r2SCAN on HSE06 geometries run on BN (boron nitride) [F-43m, No. 216], C substitutional on N adjacent to a C substitutional on N, charge -1, spin 1/2, about C2v symmetry, nucleus: N with 4 B at 1.56 to 1.59 Å, 2.58 Å from the atom with the most spin, mean of 2 alike finished: quadrupole coupling eQVzz/h of ¹⁴N = 0.21 MHz, net spin on the atom (in its Voronoi cell) = 0.037 electrons
HSE06 hybrid DFT run on wurtzite aluminum nitride, Li substitutional on Al adjacent to an Y substitutional on Al, charge -1, spin 1/2, about Cs symmetry, nucleus: N with 3 Al at 1.82 to 1.84 Å and 1 Li at 1.95 Å, 3.08 Å from the atom with the most spin, mean of 2 alike (remark: the sign means little, as η is near 1) finished: quadrupole coupling eQVzz/h of ¹⁴N = -0.54 MHz, field-gradient asymmetry η = 0.94
r2SCAN on HSE06 geometries run on wurtzite gallium nitride, Pd substitutional on Ga, charge 0, spin 3/2, about C3v symmetry, nucleus: N with 3 Ga at 1.93 to 1.94 Å and 1 Pd at 2.09 Å, 2.09 Å from the atom with the most spin, mean of 4 alike finished: quadrupole coupling eQVzz/h of ¹⁴N = 0.85 MHz, net spin on the atom (in its Voronoi cell) = 0.330 electrons
r2SCAN on HSE06 geometries run on beta-Si3N4 [P63/m], Al on Si's site next to Si on N's site, charge +1, spin 1/2, on the N site with 3 Si at a mean 1.73 Å, about C1 symmetry, nucleus: N with 2 Si at 1.70 to 1.71 Å and 1 Al at 1.78 Å, 2.94 Å from the atom with the most spin (remark: this charge is never the stable one; the sign means little, as η is near 1) finished: quadrupole coupling eQVzz/h of ¹⁴N = 1.22 MHz
r2SCAN on HSE06 geometries run on diamond-cubic germanium [Fd-3m, No. 227], Ga on a lattice site adjacent to N on a lattice site, at the measured lattice, charge -1, spin 1/2, about C3v symmetry, nucleus: N with 3 Ge at 2.08 Å and 1 Ga at 2.14 Å, part of the defect, 2.08 Å from the atom with the most spin (remark: the cell is far too small for this state; sensitive to the k-mesh) finished: quadrupole coupling eQVzz/h of ¹⁴N = -1.29 MHz, net spin on the atom (in its Voronoi cell) = 0.068 electrons